DFT results

Li2 O2 Pd1 (space group Immm), (010) facet, 7.6 Å thick layer
functional: PBEsol
electron affinity (EA): 3.10 eV

molybdenum ditelluride (MoTe2), nanosheet
functional: PW91
electron affinity (EA): 3.71 eV

Sb1 Sc1 Se1 Te2 (space group R3m), nanosheet, thickness of 2 layers
functional: optB88-vdW
remark: doubtful
electron affinity (EA): 5.78 eV

Hf2Se3S, sheet
functional: PBE
electron affinity (EA): 5.03 eV

ordered Mg0.5Zn0.5O (space group P-6m2), (11-20) facet, 5.3 Å thick layer
functional: PBE
electron affinity (EA): 3.61 eV

magnesium metasilicate (MgSiO3) (space group C2/m), (001) facet, 16.5 Å thick layer
functional: revPBE
electron affinity (EA): 2.91 eV

Mg2 S3 Te3 Zn4 (space group Cm), (010) facet, 6.2 Å thick layer
functional: PBEsol+D3(BJ)
electron affinity (EA): 3.48 eV

barium zirconate (BaZrO3) (space group I4/mcm), (100) facet, 9.0 Å thick layer
functional: PBE0@PBE
electron affinity (EA): 1.42 eV

ordered W0.5Mo0.5Se2 (space group Pmmn), nanosheet, thickness of 2 layers
functional: LDA
electron affinity (EA): 4.15 eV

InGaSeTe (space group R3m), sheet, 2 layers
functional: PBE+D3(BJ)
remark: doubtful
electron affinity (EA): 4.57 eV

S1 Se1 Sn1 (space group Imma), (110) facet, 8.0 Å thick layer
functional: HSE06@PBE
electron affinity (EA): 4.87 eV

zincblende tin carbide, (110) facet, H-terminated 9.0 Å slab
functional: optB88-vdW
electron affinity (EA): 3.13 eV

thortveitite-type manganese pyrovanadate, (110) facet, 15.3 Å thick layer
functional: PBE
electron affinity (EA): 4.92 eV
measured: Mn2V2O7 (phase not stated): electron affinity 3.9 eV (intrinsically n-doped film, UPS and optical gap)

cristobalite-type boron arsenate, (100) facet, 4.5 Å thick layer
functional: PBE+D3
electron affinity (EA): 3.65 eV

lutetium fluoride (LuF3) (space group P-3m1), (10-10) facet, 13.4 Å thick layer
functional: PBEsol
electron affinity (EA): 2.10 eV

thallium(I) oxide (Tl2O) (space group R-3m), nanosheet, thickness of 2 layers
functional: r2SCAN+D3(BJ)
electron affinity (EA): 3.79 eV

alpha-Sn (space group Fd-3m), (001) surface, 6.5 Å film, hydrogen-capped
functional: PBE
electron affinity (EA): 3.80 eV

HfSSe, sheet
functional: PBEsol
electron affinity (EA): 5.23 eV

potassium sulfide (K2S) (space group Fm-3m), (111) facet, 4.3 Å thick layer
functional: HSEsol
electron affinity (EA): 1.10 eV

Al1 As3 Ga2 (space group Cmc2_1), (010) facet, 10.4 Å thick layer
functional: LDA
electron affinity (EA): 4.10 eV

ordered In0.5Ga0.5As0.5Sb0.5 (space group P3m1), (11-20) facet, 6.6 Å thick layer
functional: PBE
electron affinity (EA): 4.28 eV

beta-sodium borohydride (space group P4_2/nmc), (001) facet, 5.8 Å thick layer
functional: r2SCAN
electron affinity (EA): 0.52 eV

Bi2 Ge1 Te4 (space group R3m), nanosheet, thickness 1 layer
functional: rev-vdW-DF2
remark: doubtful
electron affinity (EA): 4.43 eV

C1 Ge1 Si1 Sn1 (space group P3m1), (11-20) facet, 7.4 Å thick layer
functional: PBE
electron affinity (EA): 4.31 eV